[r2SCAN meta-GGA] MoWTaP3(11-20) (P3m1), 4.8 Å film: E_vac − EF = 4.57 eV
[HSE06@PBE] GaIn3Se3S (Pm), freestanding sheet, 1 layer: electron affinity χ = 4.08 eV
[MACE-MPA-0 (machine-learned potential)] PtSn2S3Se3, neutral antisite sulfur on the tin sublattice (next to 3 S and 3 Se) in a sheet, 27-atom cell, from the pure elements: defect formation energy = 2.52 eV
[revPBE] SnHgTi2, film, in (110) orientation,, about 7 Å thick ({101} on the underlying tetragonal axes): D(E) averaged from about 0.2 eV below to about 0.2 eV above EF = 1.306 states/eV per atom
[HSEsol] MoWSe2Te2 (P3m1), neutral antisite tungsten on the molybdenum sublattice, 24-atom cell: calculated largest eigenvalue gap in the neighborhood of the Fermi level = 0.978 eV, calculated E_LUMO − E_HOMO = 0.978 eV
[PW91] dhcp Ag(0001), 11.8 Å film: D(E) averaged from about 0.2 eV below to about 0.2 eV above EF = 0.277 states/eV per atom
[GGA-PBEsol] ordered Sn0.5Ge0.5O2(010) (Cmmm), 6.6 Å film: mean nearest-neighbour (NN) spacing = 1.924 angstrom, slab thickness d between the centres of the outermost atoms = 6.034 angstrom, shortest interatomic distance d_min = 1.838 angstrom
[r2SCAN meta-GGA] SnCu2Ag(11-20) (P-6m2), 4.1 Å film: mean nearest-neighbour (NN) spacing = 2.499 angstrom, slab thickness d between the centres of the outermost atoms = 2.324 angstrom, shortest interatomic distance d_min = 2.408 angstrom
[PBE+D3(BJ)] W3MoS3Se5 (P3m1): a-axis length = 3.231 angstrom, lattice constant c = 25.07 angstrom
[GGA-PBE] CrVBr6, freestanding sheet (remark: doubtful: the cell and its end members may not have kept one structure): mixing enthalpy ΔH_mix with respect to CrBr3 and VBr3 in the same 2D structure = 11.94 meV/atom
[PET-OMAD-S (machine-learned potential)] 1T-PtSe2 (P-3m1) (remark: doubtful: it includes the strain energy of another functional's geometry): enthalpy of formation = -0.41 eV/atom
[SevenNet-0 (machine-learned potential)] AgAu2 (Immm), neutral silver self-interstitial, 27-atom cell, Ag-rich: defect formation energy = 3.78 eV
[r2SCAN meta-GGA] CoIn2Na3O6(010) (C2/m), 4.7 Å film: ionisation energy = 3.87 eV
[GGA-PBE] TaYO4 (P21): compression modulus = 157 GPa
[r²SCAN+D3(BJ)-ATM] rock-salt ZrN (Fm-3m): compression modulus = 269 GPa [experiment: bulk modulus = 249 GPa (cubic rocksalt)]
[GGA-PBEsol] AlCdCuMn(110) (P4mm), 4.0 Å film: E_vac − EF = 4.42 eV
[PET-MAD-S 1.6 (machine-learned potential)] Cu3Pt(010) (C2/m), 8.1 Å film: E_surf = 1.97 J m⁻²
[GGA-PBE] Ti4C3N (R-3m): a-axis length = 3.052 angstrom, lattice constant c = 29.86 angstrom
[r2SCAN meta-GGA] C, substitutional nitrogen in a sheet, 1 in 32 (remark: doubtful: the moment doesn't fit the electron count, so bands are partly filled on this k-mesh): calculated E_LUMO − E_HOMO = 0.000 eV
[GGA-PBE] ordered InP0.75Sb0.25 (P3m1), neutral vacancy on the indium sublattice (site 3 of 4), 32-atom cell, from the pure elements (remark: doubtful): defect formation energy = 3.27 eV
[GGA-PBE] Ni2Fe3(001) (Immm), 13.3 Å film: mean nearest-neighbour (NN) spacing = 2.452 angstrom, slab thickness d between the centres of the outermost atoms = 11.87 angstrom, shortest interatomic distance d_min = 2.415 angstrom
[MS2] B6N3As2P (P31m) (remark: doubtful: it includes the strain energy of another functional's geometry): energy relative to the composition-weighted average of B2NP and B2NAs in their P3m1 forms = -1.480 meV/atom
[r2SCAN meta-GGA] ferroelectric TaLiO3 (R3c), neutral vacancy on the tantalum sublattice, 40-atom cell (remark: doubtful: the moment doesn't fit the electron count, so bands are partly filled on this k-mesh): calculated largest eigenvalue gap in the neighborhood of the Fermi level = 1.990 eV, calculated E_LUMO − E_HOMO = 0.000 eV [experiment: undoped TaLiO3 (R3c): band gap = 4.8 eV]
[GGA-PBE] TiTaC2 (R-3m), (11-20) surface, 4.7 Å film: E_surf = 3.65 J m⁻²
[GGA-PBE] Fe2P-type Pt2Ge (P-62m), (10-10) surface, 11.7 Å film: E_vac − EF = 5.06 eV
[r2SCAN meta-GGA] Be5Hf (P6/mmm): compression modulus = 134 GPa
[GGA-PBEsol] NiRuGe2(001) (P21), 9.5 Å film: E_vac − EF = 4.57 eV
[r²SCAN+rVV10] GaAlIn3P5(010) (Cm), 4.0 Å film: E_surf = 0.75 J m⁻²
[GGA-PBEsol] L10 FeNi(101) (P4/mmm), 16.5 Å film (remark: doubtful: it includes the strain energy of another functional's geometry): E_surf = 2.78 J m⁻²
[GGA-PBE] ordered Ta0.4Nb0.6N (C2): calculated VBM–CBM gap = 0.00 eV
[revPBE] YIn3O6 (Pm) (remark: doubtful: it includes the strain energy of another functional's geometry): energy relative to the composition-weighted average of Y2O3 and In2O3 in their P21/m forms = 0.417 meV/atom
[PBE+D3(BJ)] ReMoS4 (C2/m), freestanding sheet, 1 layer: E_vac − EF = 4.50 eV